Computed values

Crystal & Case & Theory & Remark & Shortest bond from adsorbate C to surface Rh [Å] & Longest C-H bond length within the adsorbate [Å] \\
\hline
CH3(ads) on CO-precovered Rh(211) with a CO areal density of 9.4 × 10^14 cm⁻² & lateral cell area: 1.07 nm² & rev-vdW-DF2 & the layer rearranges into a higher form than its reference, and a lower one may exist & 2.10 & 1.10 \\